Simulation summary

orthorhombic hafnium zirconate (HfZrO$_4$) (Cmmm), +0.8% axial strain in the [001] direction / GGA-PBEsol (remark: without LO-TO splitting) / highest Γ-point phonon frequency: 782 cm⁻¹
InGaAs2 (P3m1), -0.5% biaxial strain in the (0001) plane / GGA-PBE (remark: without LO-TO splitting) / highest Γ-point phonon frequency: 234 cm⁻¹
trigonal ZnHgSe$_2$ (P3m1) / WC (remark: without LO-TO splitting) / highest Γ-point phonon frequency: 209 cm⁻¹
orthorhombic NiTaH (Amm2) / MACE-MPA-0 (machine-learned potential) (remark: without LO-TO splitting) / highest Γ-point phonon frequency: 1021 cm⁻¹
trigonal ZrHfS$_3$Se (P3m1), +2% axial strain in the [0001] direction / MACE-MPA-0+D3(BJ) (machine-learned potential) (remark: without LO-TO splitting) / highest Γ-point phonon frequency: 323 cm⁻¹
cubic Sn$_3$Si$_5$ (P$\bar{4}$3m), +1.2% axial strain in the [111] direction / GGA-PBEsol (remark: without LO-TO splitting) / highest Γ-point phonon frequency: 422 cm⁻¹
trigonal zinc silicon nitride (ZnSiN$_2$) (P3m1) / PET-OMAD-S+D3(BJ) (machine-learned potential) (remark: without LO-TO splitting) / highest Γ-point phonon frequency: 1017 cm⁻¹
BeCd2HgS4 (Pm) / revPBE (remark: doubtful; without LO-TO splitting) / highest Γ-point phonon frequency: 570 cm⁻¹